Simulation summary

the gas-phase reaction FeCpMe(CO)2 → FeMe(CO)2 + Cp was studied in a collision-limit estimate on ωB97M-V//PBE0-D3(BJ) (remark: not checked against measurements; unsure, as CCSD(T) disagrees; a ground state's spin is unsure), where its log10 of the upper-bound first-order rate constant (s⁻¹) in the high-pressure limit at 200 °C equals -14.5, its log10 of the upper-bound first-order rate constant (s⁻¹) in the high-pressure limit at 300 °C equals -8.0 and its log10 of the upper-bound first-order rate constant (s⁻¹) in the high-pressure limit at 400 °C equals -3.4.
the gas-phase reaction WBr4 → WBr3 + Br was studied in a collision-limit estimate on ωB97M(2)//PBE0-D3(BJ) (remark: not checked against measurements), where its log10 of the upper-bound first-order rate constant (s⁻¹) in the high-pressure limit at 200 °C equals -17.8, its log10 of the upper-bound first-order rate constant (s⁻¹) in the high-pressure limit at 300 °C equals -11.7 and its log10 of the upper-bound first-order rate constant (s⁻¹) in the high-pressure limit at 400 °C equals -7.4.